With transition-state theory on rev-vdW-DF2//r2SCAN+rVV10 (no better than guessing on published processes), we obtain for the initial uptake of tricarbonyl(2,3-dimethylbutadiene)ruthenium after the inhibitor (dimethylamino)trimethylsilane (100 Pa; a layer with a one-molecule gap in each cell wherever it stays) on bare Ru(0001) versus amorphous Si₃N₄ with 4.3 NH₂ and 4.3 NH per nm² (p_precursor = 10 Pa) (remark: this method missed its lab check on sticking probabilities; first steps on ideal surfaces, not a film's selectivity; one patch of a glass that a learned potential made; the slab has a lower form; this approach missed its lab check on selectivity; uptake on Ru(0001) may be too high) a lg of the substrate-to-substrate uptake rate ratio, Ru(0001) divided by Si₃N₄, T = 150 °C of 17.5, a lg of the substrate-to-substrate uptake rate ratio, Ru(0001) divided by Si₃N₄, T = 250 °C of 15.0 and a lg of the substrate-to-substrate uptake rate ratio, Ru(0001) divided by Si₃N₄, T = 350 °C of 13.3.